{"compound": "orthorhombic Rb₂PdF₂Cl₂", "space_group": "Pmm2, #25", "method": "HSE06", "calculated energy gap between occupied and unoccupied states [eV]": 3.497}
{"compound": "triclinic ZnAl₂Se₃Te", "space_group": "P1, #1", "system": "neutral point defect V(Al) (site 2 of 2), 35-atom cell", "method": "HISS", "calculated energy gap between occupied and unoccupied states [eV]": 1.112, "cell spin magnetic moment [μ_B]": 1, "maximum spin magnetic moment on a single atom [μ_B]": 0.367}
{"compound": "monoclinic In₆NAs₅", "space_group": "Cm, #8", "system": "point defect Se(As) (site 2 of 3), 1 in 15", "method": "LDA", "calculated energy gap between occupied and unoccupied states [eV]": 0.000}
{"compound": "tetragonal Hg₂ZnSTe₂", "space_group": "I-4m2, #119", "system": "point defect Sb(S), 1 in 5", "method": "AM05", "calculated energy gap between occupied and unoccupied states [eV]": 0.000}
{"compound": "tetragonal palladium monosulfide", "system": "point defect Na(Pd) (site 1 of 3), 6.25% Na", "method": "mTASK", "calculated energy gap between occupied and unoccupied states [eV]": 0.000}
{"compound": "monoclinic Mg₂AgInSe₄", "space_group": "Cm, #8", "system": "point defect Pb(Ag), 1 in 4", "method": "optPBE-vdW", "calculated energy gap between occupied and unoccupied states [eV]": 0.000}
{"compound": "rhombohedral Gd₃YO₆", "space_group": "R-3, #148", "system": "point defect N(O) (site 2 of 2), 8.33% N", "method": "HSE06", "calculated energy gap between occupied and unoccupied states [eV]": 2.317, "cell spin magnetic moment [μ_B]": 43, "maximum spin magnetic moment on a single atom [μ_B]": 6.947}
{"compound": "tetragonal ordered Mg₀.₅Zn₀.₅O", "space_group": "P-42₁m, #113", "system": "neutral point defect V(Mg) (site 2 of 2), 32-atom cell", "method": "DD-RSH-CAM", "calculated energy gap between occupied and unoccupied states [eV]": 2.843, "cell spin magnetic moment [μ_B]": 2, "maximum spin magnetic moment on a single atom [μ_B]": 0.488}
{"compound": "trigonal Bi₃Te₂S", "space_group": "P-3m1, #164", "method": "optB86b-vdW", "calculated energy gap between occupied and unoccupied states [eV]": 0.000}
{"compound": "triclinic ordered Sn₀.₁Ge₀.₁Si₀.₈", "space_group": "P1, #1", "system": "neutral point defect V(Si) (site 2 of 8), 30-atom cell", "method": "PBEsol", "calculated energy gap between occupied and unoccupied states [eV]": 0.000}
{"compound": "FeSi-type ruthenium monosilicide", "system": "point defect Se(Ru), 1 in 16", "method": "r2SCAN", "calculated energy gap between occupied and unoccupied states [eV]": 0.000}
{"compound": "Hg", "space_group": "P63/mmc", "method": "optB88-vdW", "calculated energy gap between occupied and unoccupied states [eV]": 0.053}
{"compound": "orthorhombic Cs₂TiSb₂", "space_group": "Ibam, #72", "method": "PBEsol", "calculated energy gap between occupied and unoccupied states [eV]": 0.192}
{"compound": "macedonite (lead(II) titanate)", "system": "point defect Re(Pb), 1 in 8", "method": "HISS", "calculated energy gap between occupied and unoccupied states [eV]": 1.446, "cell spin magnetic moment [μ_B]": 3, "maximum spin magnetic moment on a single atom [μ_B]": 1.664}
{"compound": "monoclinic In₅Al₂P₄Sb₃", "space_group": "Cm, #8", "system": "neutral point defect In(Al) (next to 4 P), 42-atom cell", "method": "GAM", "calculated energy gap between occupied and unoccupied states [eV]": 0.000}
{"compound": "ilmenite-type CuVO3", "space_group": "R-3", "system": "Ir substituting for Cu, 1 in 8", "method": "r²SCAN+D3(BJ)-ATM", "calculated energy gap between occupied and unoccupied states [eV]": 0.000}
{"compound": "Ge5Si", "space_group": "P2/m", "method": "GFN1-xTB (tight binding)", "calculated energy gap between occupied and unoccupied states [eV]": 0.189}
{"compound": "trigonal NaSrCuF₆", "space_group": "P312, #149", "method": "DD-r²SCANH", "calculated energy gap between occupied and unoccupied states [eV]": 7.563, "maximum spin magnetic moment on a single atom [μ_B]": 1.469}
{"compound": "trigonal PbSi₂C₃", "space_group": "P3m1, #156", "system": "point defect B(C) (site 4 of 6), 16.7% B", "method": "WC", "calculated energy gap between occupied and unoccupied states [eV]": 0.000}
{"compound": "In2Ga3AlAs6", "space_group": "P-4m2", "system": "Hg substituting for Ga (site 2 of 2), 1 in 6", "method": "SCAN+rVV10", "calculated energy gap between occupied and unoccupied states [eV]": 0.000}
{"compound": "rhombohedral LaZnPS", "space_group": "R-3m, #166", "method": "PBEsol", "calculated energy gap between occupied and unoccupied states [eV]": 0.087, "calculated largest energy gap near the Fermi level [eV]": 0.348}
{"compound": "cubic TiRhCuSn", "space_group": "F-43m, #216", "system": "neutral point defect V(Cu), 32-atom cell", "method": "rev-vdW-DF2", "calculated energy gap between occupied and unoccupied states [eV]": 0.000}
{"compound": "HgZn3S4", "space_group": "Pmn21", "system": "Bi substituting for S (site 2 of 3), 1 in 16", "method": "LDA", "calculated energy gap between occupied and unoccupied states [eV]": 0.000}
{"compound": "orthorhombic Ge₇C", "space_group": "Imm2, #44", "system": "point defect Mn(Ge) (site 5 of 7), 1 in 28", "method": "PBEsol", "calculated energy gap between occupied and unoccupied states [eV]": 0.000}
{"compound": "trigonal ordered In₀.₅Ga₀.₅S₀.₇₅Te₀.₂₅", "space_group": "P3m1, #156", "system": "point defect I(S) (site 1 of 3), 1 in 12", "method": "HSE06+D3(BJ)", "calculated energy gap between occupied and unoccupied states [eV]": 0.000}
{"compound": "InSb2Se3", "space_group": "P-3m1", "system": "neutral Sb vacancy (3-fold site), 48-atom cell", "method": "HSE06+D3(BJ)", "calculated energy gap between occupied and unoccupied states [eV]": 0.000}
{"compound": "In5Al3P7Sb", "space_group": "Pm", "system": "neutral In-on-P antisite (site 7 of 7), 32-atom cell", "method": "HSE06", "calculated energy gap between occupied and unoccupied states [eV]": 0.000}
{"compound": "monoclinic In₆P₃AsSb₂", "space_group": "Pm, #6", "system": "point defect Si(P) (site 2 of 3), 1 in 6", "method": "HSE06", "calculated energy gap between occupied and unoccupied states [eV]": 0.000}
{"compound": "monoclinic AlB₅P₅As", "space_group": "Pm, #6", "system": "neutral point defect V(P) (site 3 of 5), 24-atom cell", "method": "HSE06", "calculated energy gap between occupied and unoccupied states [eV]": 0.000}
{"compound": "cubic In₂MnZnF₆", "space_group": "Fm-3m, #225", "system": "point defect Fe(Mn), 1 in 4", "method": "HSE06", "calculated energy gap between occupied and unoccupied states [eV]": 3.034, "cell spin magnetic moment [μ_B]": 19, "maximum spin magnetic moment on a single atom [μ_B]": 4.641}
{"compound": "monoclinic Ga₃Al₃N₅P", "space_group": "Pm, #6", "method": "r²SCAN+D3(BJ)", "calculated energy gap between occupied and unoccupied states [eV]": 0.093}
{"compound": "triclinic BaCuN", "space_group": "P-1, #2", "method": "LDA+U", "calculated energy gap between occupied and unoccupied states [eV]": 0.000}